Computed values

According to GLLB-SC, GeSi2N4 (space group R3m) (at 2.5 GPa) has a calculated E_g (direct) of 4.761 eV.
At the GW (G0W0 from PBE) level, Na2LiF3 (space group P-3m1, trigonal) (+1% (0001) biaxial strain) shows a calculated E_g (direct) of 10.72 eV.